At the r²SCAN-D4//ωB97X-D3(BJ) level, the gas-phase reaction SiH2(N(CH3)2)(NH2) + NH3 → SiH(N(CH3)2)(NH2)2 + H2 (remark: the same calculation in ωB97M-V missed its lab check on activation energies) shows an enthalpy barrier at 298 K with respect to the free reactants on the singlet potential energy surface of 115.3 kJ mol⁻¹.

According to PW6B95-D3(BJ)//ωB97X-D3(BJ), the reaction of SnCl2 with SiH2Cl2 to form Sn(SiHCl2)Cl and HCl in the gas phase (remark: not checked against measurements) has an enthalpy barrier at 298 K with respect to the free reactants on the singlet potential energy surface of 128.1 kJ mol⁻¹.

At the CCSD(T)//ωB97X-D3(BJ) level, the gas-phase reaction SiF4 + (CH3)3CNH2 → SiF3NHC(CH3)3 + HF (remark: the same calculation in ωB97M-V missed its lab check on activation energies) shows an enthalpy barrier at 298 K with respect to the free reactants on the singlet potential energy surface of 103.6 kJ mol⁻¹.

According to PW6B95-D3(BJ)//ωB97X-D3(BJ) (ωB97X-V for some structures), the gas-phase oxidative addition Ru(cymene) + CH3OH → RuH(cymene)(CH3O) (cymene: p-cymene) (remark: the same calculation in ωB97M-V missed its lab check on activation energies) has an activation enthalpy at 298 K relative to the separated reactants on the triplet surface of 27.0 kJ mol⁻¹.

According to r²SCAN-D4//ωB97X-D3(BJ), the gas-phase silylation MoHCp(CO)3 + Si2H6 → Mo(SiH3)Cp(CO)3 + SiH4 (remark: not checked against measurements) has an enthalpy barrier at 298 K with respect to the free reactants on the singlet potential energy surface of 253.2 kJ mol⁻¹.

At the ωB97M-V//ωB97X-D3(BJ) level, the insertion reaction GeH4 + SiHCl → GeH3SiH2Cl in the gas phase (remark: this method missed its lab check on activation energies; a lower saddle may exist) shows an enthalpy barrier at 298 K with respect to the free reactants on the singlet potential energy surface of 15.8 kJ mol⁻¹.

According to ωB97M-V//ωB97X-D3(BJ), the gas-phase ligand exchange SiH(N(CH3)2)3 + SiH2Cl2 → SiCl(N(CH3)2)3 + SiH3Cl (remark: not checked against measurements; part of the path wasn't followed, so the barrier may be higher) has an enthalpy barrier at 298 K with respect to the free reactants on the singlet potential energy surface of 118.8 kJ mol⁻¹.

According to r²SCAN-D4//ωB97X-D3(BJ), the abstraction IrH(PF3)4(g) + H(g) → Ir(PF3)4(g) + H2(g) (remark: the same calculation in ωB97M-V missed its lab check on activation energies; strong spin-orbit coupling is left out) has an enthalpic barrier at 298 K from infinitely separated reactants along the doublet reaction path of -15.6 kJ mol⁻¹.

According to PW6B95-D3(BJ)//ωB97X-D3(BJ), the gas-phase protolysis TaH2(CH3O)Cp2 + CH3OH → TaH(CH3O)2Cp2 + H2 (remark: the same calculation in ωB97M-V missed its lab check on activation energies; part of the path wasn't followed, so the barrier may be higher) has an enthalpy barrier at 298 K with respect to the free reactants on the singlet potential energy surface of 93.5 kJ mol⁻¹.

According to PBE0-D3(BJ)//ωB97X-D3(BJ), the gas-phase protolysis Rh(cod)Cp + PH3 → Rh(PH2)(cod) + CpH (cod: 1,5-cyclooctadiene) (remark: the same calculation in ωB97M-V missed its lab check on activation energies; the saddle lies below the separated products) has an enthalpy barrier at 298 K with respect to the free reactants on the singlet potential energy surface of 90.0 kJ mol⁻¹.

At the PBE0-D3(BJ)//ωB97X-D3(BJ) level, the ligand-exchange pathway from GaHF2 + SiH4 to GaH2F + SiH3F in the gas phase (remark: not checked against measurements) shows an enthalpy barrier at 298 K with respect to the free reactants on the singlet potential energy surface of 16.5 kJ mol⁻¹.

At the ωB97M-V//ωB97X-D3(BJ) level, the gas-phase reaction SiH2I2 + CH3CH2OH → SiHI2OCH2CH3 + H2 (remark: this method missed its lab check on activation energies) shows an enthalpy barrier at 298 K with respect to the free reactants on the singlet potential energy surface of 106.6 kJ mol⁻¹.

At the PBE0-D3(BJ)//ωB97X-D3(BJ) level, the gas-phase protolysis MoH2Cp2 + H2O2 → MoH(OOH)Cp2 + H2 (remark: the same calculation in ωB97M-V missed its lab check on activation energies) shows an enthalpy barrier at 298 K with respect to the free reactants on the singlet potential energy surface of 192.0 kJ mol⁻¹.

At the CCSD(T)//ωB97X-D3(BJ) level, the gas-phase reaction SiBrI3 + HI → SiI4 + HBr (remark: the same calculation in ωB97M-V missed its lab check on activation energies; its basis overbinds saddles with such heavy atoms, so the barrier is probably too low) shows an enthalpy barrier at 298 K with respect to the free reactants on the singlet potential energy surface of 172.0 kJ mol⁻¹.

According to PW6B95-D3(BJ)//ωB97X-D3(BJ), the gas-phase abstraction Sc(MeCp)3 + CH3 → Sc(cyclo[C(CH2)CHCHCHCH])(MeCp)2 + CH4 (remark: the same calculation in ωB97M-V missed its lab check on activation energies) has an enthalpic barrier at 298 K from infinitely separated reactants along the doublet reaction path of 25.6 kJ mol⁻¹.

At the PBE0-D3(BJ)//ωB97X-D3(BJ) level, the gas-phase silylation MoHCp(CO)3 + SiH4 → MoH(SiH3)(CO)3 + CpH (remark: not checked against measurements; the saddle lies below the separated products; a lower saddle may exist) shows an enthalpy barrier at 298 K with respect to the free reactants on the singlet potential energy surface of 196.3 kJ mol⁻¹.

According to PW6B95-D3(BJ)//ωB97X-D3(BJ), the reaction MoO2F2 + CH3CH(CH3)OH → MoO2(CH3CH(CH3)O)F + HF in the gas phase (remark: the same calculation in ωB97M-V missed its lab check on activation energies) has an enthalpy barrier at 298 K with respect to the free reactants on the singlet potential energy surface of 2.3 kJ mol⁻¹.

According to PBE0-D3(BJ)//ωB97X-D3(BJ), the gas-phase oxidative addition Ir(hfac)(CO)2 + N2H4 → Ir(hfac)(NH2)2(CO)2 (hfac: hexafluoroacetylacetonate) (remark: the same calculation in ωB97M-V missed its lab check on activation energies; spin-contaminated) has an enthalpy barrier at 298 K with respect to the free reactants on the singlet potential energy surface of 172.1 kJ mol⁻¹.

According to PW6B95-D3(BJ)//ωB97X-D3(BJ), the gas-phase oxidative addition IrH(PF3)3 + NH3 → IrH2(NH2)(PF3)3 (remark: the same calculation in ωB97M-V missed its lab check on activation energies; the saddle lies below the product; strong spin-orbit coupling is left out) has an enthalpy barrier at 298 K with respect to the free reactants on the singlet potential energy surface of 96.7 kJ mol⁻¹.

At the PBE0-D3(BJ)//ωB97X-D3(BJ) level, the gas-phase reaction MoO2(acac)2 + SiH(NH2)3 → MoH(O)(OSi(NH2)3)(acac)2 (second reactant: a molecular model of a hydride on nitride; surface modeled: silicon nitride; acac: acetylacetonate) (remark: not checked against measurements) shows an enthalpy barrier at 298 K with respect to the free reactants on the singlet potential energy surface of 76.8 kJ mol⁻¹.

According to PW6B95-D3(BJ)//ωB97X-D3(BJ), the protolytic ligand substitution of TaCl5(g) with CH3C(O)OH(g) that produces Ta(CH3C(O)O)Cl4(g) and releases HCl(g) (remark: the same calculation in ωB97M-V missed its lab check on activation energies; part of the path wasn't followed, so the barrier may be higher) has an enthalpy barrier at 298 K with respect to the free reactants on the singlet potential energy surface of -5.1 kJ mol⁻¹.

At the PW6B95-D3(BJ)//ωB97X-D3(BJ) level, the gas-phase reaction Hf(CH3O)(MeCp)2(CH3) + SiH3OSiOSiH3 → Hf(Si(CH3)(OSiH3)2)(CH3O)(MeCp)2 (second reactant: a molecular model of a twofold Si, which is a silylene; surface modeled: silica) (remark: not checked against measurements) shows an enthalpy barrier at 298 K with respect to the free reactants on the singlet potential energy surface of -21.3 kJ mol⁻¹.

At the PW6B95-D3(BJ)//ωB97X-D3(BJ) level, the protolytic ligand substitution of HfCl4(g) with CH3C(O)OH(g) that produces Hf(CH3C(O)O)Cl3(g) and releases HCl(g) (remark: the same calculation in ωB97M-V missed its lab check on activation energies) shows an enthalpy barrier at 298 K with respect to the free reactants on the singlet potential energy surface of -6.8 kJ mol⁻¹.

At the PW6B95-D3(BJ)//ωB97X-D3(BJ) level, the gas-phase reaction BCl3 + Si(CH3)3(N(CH3)2) → BCl2N(CH3)2 + SiCl(CH3)3 (remark: not checked against measurements) shows an enthalpy barrier at 298 K with respect to the free reactants on the singlet potential energy surface of -2.8 kJ mol⁻¹.